Simulation summary

optB88-vdW//rev-vdW-DF2 predicts that the reaction SiBr3N(CH3)2* → SiBr2N(CH3)2* + Br* on Si-terminated HfSi(210) (axes b < c < a) (remark: not checked against measurements; a bond is so stretched that an adsorbate may be little more than its pieces) has an energy change of the surface reaction, each species adsorbed on its own of -1.80 eV.

rev-vdW-DF2 gives CO-precovered Ru(0001) (7.9 CO per nm²) with adsorbed Ru(CO)4 (lateral cell area: 1.02 nm²) (remark: a ligand is bound by another atom than usual) a shortest adsorbate-surface Ru-Ru bond length of 2.72 Å, a minimum adsorbate–surface C–Ru distance of 2.03 Å, a ruthenium–oxygen bond length in the adsorbate of 2.34 Å, a maximum C-O bond length within the adsorbate of 1.23 Å and a maximum Ru-C bond length within the adsorbate of 1.95 Å.

r2SCAN+rVV10//rev-vdW-DF2 gives CH3OH(ads) → CH3O(ads) + H(ads) on Mo(321) at a (CH3)3CN precoverage of 3.0 nm⁻² (lateral cell area: 1.67 nm²) (remark: not checked against measurements; the layer has a lower arrangement that the search missed; the search may have missed a lower arrangement of the layer) an energy change of the surface reaction, each species adsorbed on its own of -1.95 eV.

RPBE//rev-vdW-DF2 predicts that the reaction Rh(C2H4)2(acac)* → Rh(C2H4)(acac)* + C2H4* on Rh(211) precovered with 11.2 H per nm² (1.78 nm² cell, acac: acetylacetonate) (remark: DFT didn't follow the whole path) has a TS energy vs. gas-phase reactant of 0.94 eV.

TASK on r2SCAN geometries predicts that heavily germanium-doped AlAs (F-43m, 1.4×10²¹ dopant atoms/cm³ on 6.25% of the aluminum sites) (neutral dopants in a periodic supercell, undoped r2SCAN lattice parameters, without SOC) (remark: not checked against measurements; other states lie between the host-like edges) has a calculated energy gap change due to doping, between the band edges of host character of -0.022 eV.

DD-RSH-CAM predicts that the Pd interstitial (Pd_i) in cubic Zn4SeS3 (P-43m) (ordered alloy) (remark: a lower state may be missing; this method missed its lab check on levels) has a ZPL (e⁻ capture at q = +1) of 2.20 eV, a lattice relaxation energy for electron capture by the +1 charge state of 0.72 eV, a luminescence band maximum for radiative capture of an electron by the defect with charge +1 of 1.48 eV and an emission FWHM at 300 K for electron capture in charge state +1 of 0.46 eV.

HSE06 hybrid DFT predicts that the F–vacancy complex (F_O–v_O) in A-La2O3 (charge -1, spin 1, on the O site with 6 La at a mean 2.73 Å and the O site with 4 La at a mean 2.39 Å, about Cs symmetry, nucleus: La with 6 O at 2.31 to 2.75 Å and 1 F at 2.93 Å, 3.71 Å from the atom with the most spin) (remark: hardly checked against measurements for such a metal; the orbital term is left out, and may be large; the isotropic part lacks core polarization) has a ¹³⁹La A-tensor principal component (smallest in magnitude) of 84.8 MHz, a principal ¹³⁹La hyperfine coupling of second-largest magnitude of 85.7 MHz and a principal ¹³⁹La hyperfine coupling of largest magnitude of 116 MHz.

r2SCAN meta-GGA predicts that an O atom (bonded to 3 Ga; 3.33 Å from the defect) at interstitial H (charge -1; as a hydroxyl; nearest metals Zn at 2.4 Å, Ga at 2.4 Å, Ga at 2.4 Å, Ga at 2.5 Å and Ga at 2.7 Å) in In-Ga-Zn oxide (amorphous, 1:4:1 metal atomic ratio) (remark: such values missed their lab check; a learned potential made the glass; metals trap two of the electrons, and in HSE06 such forms are almost never as stable as charge +1; includes a lasting rearrangement of the glass) has a ¹⁷O NMR quadrupolar coupling parameter C_Q of 5.28 MHz and an EFG asymmetry parameter η of 0.39.

r2SCAN on HSE06 geometries gives F on O's site next to F on O's site in theta-Al2O3 (C2/m) (charge +1, spin 1/2, on the O site with 3 Al at a mean 1.83 Å and the O site with 3 Al at a mean 1.79 Å, about C1 symmetry, nucleus: F with 3 Al at 1.85 to 2.12 Å, part of the defect, 1.85 Å from the atom with the most spin) (remark: this charge is never the stable one) a ∫(ρ↑ − ρ↓) dV over the atom's Voronoi cell of 0.063 electrons.

G0W0@ωB97X-D3(BJ)//ωB97X-D3(BJ) predicts that gaseous PCl (name: phosphorus monochloride) (remark: not checked against measurements) has an ionisation energy of occupied level 1, counted from the highest, degenerate levels grouped of 9.5 eV, an ionisation energy of occupied level 2, counted from the highest, degenerate levels grouped of 12.8 eV, an ionisation energy of occupied level 3, counted from the highest, degenerate levels grouped of 12.8 eV, an ionisation energy of occupied level 4, counted from the highest, degenerate levels grouped of 13.6 eV, an ionisation energy of occupied level 5, counted from the highest, degenerate levels grouped of 17.9 eV and an ionisation energy of occupied level 6, counted from the highest, degenerate levels grouped of 19.4 eV.

rev-vdW-DF2 gives the band of the O-H stretch of OH bonded to Hf (one mode per cell) at the reacting site before the step O-H* + SiH3(NSi2H6) → O-SiH3* + disilazane on hydroxylated m-HfO2(-111) with 2.3 terminal and 2.3 bridging OH groups per nm² (A_cell = 1.3 nm²) a mean length of the bonds involved in the stretch of 0.972 Å.

r2SCAN+rVV10//rev-vdW-DF2 gives the surface step MoBr4* + SiH3* → MoBr3* + SiH3Br* at Si-terminated MoSi2(10-11) in its hexagonal phase (remark: this method puts whole depositions too far uphill; the surface itself rearranges) an energy change of the surface reaction, each species adsorbed on its own of 0.76 eV.

r2SCAN with a full core hole gives an O atom (neighbours Zn at 1.90 Å (which has 4 O), Ga at 1.96 Å (6 O), In at 2.09 Å (6 O)) in low-density amorphous InGaZnO4 (5.53 g/cm³) (pristine structure from quench run 7, 1 eV line broadening, absolute energy scale set by the measured peak of ZnO) (remark: such values missed their lab check; a learned potential made the glass) an oxygen K-edge XAS onset (0.25 Mb cross-section threshold) of 531.35 eV, an intensity-weighted mean energy of the O K-edge absorption (528–548 eV) of 538.76 eV, a photon energy of the 1st of 5 absorption maxima at the oxygen K edge of 533.7 eV, an O K-edge XAS peak position (peak 2 of 5) of 537.0 eV, an energy of the 3rd of 5 peaks in the O K-edge XAS spectrum of 539.2 eV and a X-ray absorption peak energy Ep (O K edge, 4th of 5 peaks) of 541.4 eV.

RPBE on r2SCAN+rVV10 geometries predicts that one V atom on suspended single-layer 1H-WSe2 with one O substituting for Se on the upper side (remark: not checked against measurements; the path crosses beside the opening; assumes that the spin changes freely; a lower state that displaces an atom of the sheet isn't counted) has an Eb for penetration through the sheet, from the most stable site of 1.50 eV.

r2SCAN meta-GGA gives TiRuP (P-62m) (remark: not checked against measurements; the lattice has imaginary phonons at 295 K in one or more functionals) an areal ballistic conductance for transport normal to the (0001) plane of 0.750 ×10¹⁵ S/m², an areal ballistic conductance for transport normal to the (10-10) plane of 0.327 ×10¹⁵ S/m², an areal ballistic conductance for transport normal to the (11-20) plane of 0.325 ×10¹⁵ S/m², an areal ballistic conductance for transport normal to the (10-11) plane of 0.659 ×10¹⁵ S/m² and a ballistic conductance per area, mean over all planes of 0.506 ×10¹⁵ S/m².

PBEsol on rescaled r2SCAN geometries gives nitrogen trapped by the titanium vacancy in hexagonal Ti5Si3 (P63/mcm) (lowest of the inequivalent Ti sites, N coordinated by 5 Ti, vacancy formation included, N from NH3 releasing H2, removed Ti referenced to the pure element) (remark: not checked against measurements; a site further from the vacancy may bind it more) a dissolution energy neglecting zero-point vibrations of 1.31 eV and a solution energy E_sol with r²SCAN ZPE of 0.89 eV.

HISS predicts that the Cd–Zn complex (Cd_Ga–Zn_Ga) in wurtzite GaN (overall spin moment 2 μB when the defect charge is 0, 1 μB when it is -1) (remark: such values missed their lab check) has a photon energy of vertical emission on electron capture at charge 0, if radiative of 2.84 eV, a vertical photoionization energy for electron emission from charge state -1 of 3.95 eV, a vertical emission energy for recombination of a valence band hole with the defect in charge state -1 of 0.11 eV and a vertical photoionisation energy for hole release from charge state 0 of 1.22 eV.

PBEsol ΔSCF on r2SCAN geometries predicts that the F–Ge complex (F_O–Ge_Y) in cubic Y2O3 (Ia-3) (charge +2, on the Y site with 6 O at 2.25 to 2.33 Å, atom: O with 1 Ge at 1.80 Å and 3 Y at 2.41 to 2.46 Å, 1.8 Å from the defect) (remark: such values missed their lab check) has an O 1s core-level shift relative to the perfect crystal of 1.57 eV.

HSE06 hybrid DFT predicts that an Au substitutional on Ga (Au_Ga) in zincblende GaAs (F-43m) (charge 0, spin 1, about C3v symmetry, nucleus: As with 4 Ga at 2.45 to 2.47 Å, 6.19 Å from the atom with the most spin, mean of 6 alike) (remark: the ground state is unsure; sensitive to the k-mesh; the isotropic part lacks core polarization; in a test radical the isotropic part was over 25% off the all-electron value) has an isotropic part of the ⁷⁵As hyperfine interaction of 11.5 MHz and a b(⁷⁵As) (anisotropic hf term, A∥ = a + 2b) of 8.42 MHz.

binary-encounter-Bethe (BEB) theory on G0W0 levels//ωB97X-D3(BJ) gives gaseous VS2 (name: vanadium disulfide) (remark: not checked against measurements) a total electron-impact ionization cross section at 70 eV of 12.4 Å², a total electron-impact ionization cross section at 100 eV of 11.7 Å², a total electron-impact ionization cross section at 200 eV of 9.02 Å², a total electron-impact ionization cross section at 500 eV of 5.20 Å² and a total electron-impact ionization cross section at 1000 eV of 3.13 Å².

RPBE//r2SCAN+rVV10 gives the reaction In(CH3)2* → InCH3* + CH3* (decomposition of an adsorbed fragment; the group's CH3 moves to a surface Ga atom that is three or more bonds from its site, and its In atom bonds to a surface Ga atom that is bonded to its site) at two bonded surface atoms (Ga-CH3 and Sb-In(CH3)2) on otherwise clean GaSb(110) surface (lateral cell area of 1.58 nm²) (remark: r2SCAN+rVV10 missed its lab check on barriers; the surface rearranged as it relaxed) an energy barrier of 0.81 eV and a reverse barrier height Eb,rev of 0.83 eV.

DD-r2SCAN predicts that the Al–C complex (Al_Si–C_Si) in β-SiC (most stable geometry for each charge state) (remark: not checked against measurements) has an Ω_rel at q = 0 of -5.9 Å3, a lower bound over defect orientations of the formation energy change per unit tensile biaxial strain in the (001) plane, defect charge 0 of 78 meV/%, an upper bound over defect orientations of the formation energy change per unit tensile biaxial strain in the (001) plane, defect charge 0 of 136 meV/%, a rate of change of the formation energy with uniaxial-stress tensile strain along [110], q = 0, lowest value over orientations of 36 meV/% and a strain derivative of the defect formation energy for uniaxial stress along [110] (tensile strain positive), charge state 0, maximum over defect orientations of 88 meV/%.

rev-vdW-DF2 gives CH3OH* → CH3O* + H* on Ir(111) precovered with 9.7 O/nm² (lateral cell area: 1.03 nm²) (remark: this method missed its lab check on clean surfaces' barriers; the layer rearranges into a higher form than its reference, and a lower one may exist; the barrier may be too high, as the path starts above the reactants' lowest state; the search may have missed a lower arrangement of the layer) a transition-state energy relative to the adsorbed reactant of 1.34 eV and a reverse Ea relative to isolated adsorbed products of 0.33 eV.

PBEsol ΔSCF on r2SCAN+rVV10 geometries predicts that an O atom (in a molecule with no bond to the surface; bonded to H and C; accepting an H bond from O, donating an H bond to O) of intact adsorbed MeOH on O-terminated TiN(111) (1 ML of O on the sites of the next N layer, with H on one third of the O atoms) (1.08 nm⁻² coverage) (remark: its lab check passed, but had no case like this; an idealized termination; the hole is probably overscreened in this small cell) has an O 1s binding energy (referenced to the Fermi level, calibrated to one measured line) of 533.53 eV.

rev-vdW-DF2 predicts that the band of the antisymmetric Ge-H stretch of GeH3 bonded to Si (mixed with the antisymmetric Ge-H stretch of GeH3 bonded to Ge; 2 modes per cell) at the reacting site after the step Ge2H6(g) → GeH3* + GeH3* (at neighbouring atoms of two dimers in one row (bare Si and bare Ge)) on otherwise H-covered Si(001)-2×1 (2.4 nm² cell) (remark: not checked against measurements; the product may have lower forms) has a surface-normal component of the infrared intensity per cell of 0.3 km/mol.

DD-RSH-CAM gives Nb on Mg's site in Mg3CdTe4 (P-43m) (an ordered alloy) a max. stable charge state q of 2 e.

binary-encounter-Bethe (BEB) theory on G0W0 levels//ωB97X-D3(BJ) predicts that gaseous AsOF2 (name: difluorooxoarsenic) (remark: not checked against measurements) has an electron energy at which the ionization cross section peaks of 101 eV.

HSE06 hybrid DFT gives a Ru substitutional on Ba (Ru_Ba) in rhombohedral BaTiO3 (remark: a further charge may be stable) a max. stable charge state q of 4 e.

HSE06 hybrid DFT gives the N–N complex (N_O–N_O) in cubic MgO (Fm-3m) (charge +2, spin 1, about D2h symmetry, nucleus: Mg with 4 O at 1.91 to 2.17 Å and 2 N at 2.01 to 2.03 Å, 2.01 Å from the atom with the most spin, mean of 2 alike) (remark: the isotropic part lacks core polarization) a ²⁵Mg HFC principal component Aii (smallest in magnitude) of 2.39 MHz, a ²⁵Mg HFC principal component Aii (middle in magnitude) of 3.56 MHz and a ²⁵Mg principal hyperfine coupling constant of largest magnitude of 4.25 MHz.

rev-vdW-DF2//r2SCAN+rVV10 gives the etch reaction Ni(s) + 2 HCl(g) + 2 N2H4(g) → NiCl2(N2H4)2(g) + H2(g) of Ni(s) (Fm-3m) (remark: only r2SCAN+rVV10 has a lab check's verdict; another spin state is close in energy) an energy of the overall reaction per atom removed of -1.57 eV.

HSE06 hybrid DFT predicts that defect complex of an oxygen vacancy and an added nitrogen atom near the a-HfO2/a-SiO2 heterointerface (1.2 angstroms inside the HfO2 (amorphous) from interface 1) (remark: one site in one model) has a net spin polarization N↑ − N↓ in charge state +3 of 2 μ_B, a shortest interatomic distance from the N atom to a bonded neighbour, O, charge state +3 of 1.212 Å, an IAO atomic charge of N for the defect in charge state +3 of -0.17 e and a maximum on-site spin moment from Hirshfeld partitioning, on N, charge state +3 of 0.97 μ_B.

r2SCAN ΔSCF gives an O atom (of a hydroxyl; neighbours In at 2.18 Å (which has 6 O), Ga at 2.24 Å (6 O), In at 2.25 Å (6 O); H at 0.979 Å; 0.98 Å from the defect) at interstitial H (charge +1; as a hydroxyl; nearest metals Ga at 2.6 Å, In at 2.7 Å, In at 2.8 Å, In at 2.8 Å and Ga at 3.1 Å) in a-InGaO (In:Ga = 2:1) (remark: a learned potential made the glass; without the cell's charged background, about 0.2 eV higher per unit of positive charge) an EB(O 1s) − ⟨EB(O 1s, defect-free film)⟩ of 1.82 eV.